One H2O molecule in SiO2 (amorphous) (at the migration bottleneck of one glass model, centred 2.11 Å from the nearest atom before gas insertion, tightest contact 1.79 Å from guest H to host O) was studied in r2SCAN+rVV10 (remark: this method missed its lab check on average over such films; a learned potential made the glass), where its permeation activation energy E_P (maximum along the most favorable pathway through the glass, measured from the free gas) equals 0.13 eV, its energy barrier for diffusion along the easiest path through the glass (highest point minus lowest-energy site) equals 0.63 eV and its zero-point contribution to the permeation barrier equals 0.10 eV.
Within rev-vdW-DF2 on r2SCAN+rVV10 geometries, one CO2 molecule in amorphous SiO2 with one OH group to six Si (modelled as Si36O75H6) (at one cell's bottleneck, in a ring of 10 Si and 10 O atoms, centred 2.44 Å from the nearest atom of the undisturbed glass, closest contact C to O 2.59 Å) (remark: not checked against measurements; the glass is a bond-switching model) is found to have a permeation activation energy E_P (maximum along the most favorable pathway through the glass, measured from the free gas) of 0.44 eV and an energy barrier for diffusion along the easiest path through the glass (highest point minus lowest-energy site) of 0.88 eV.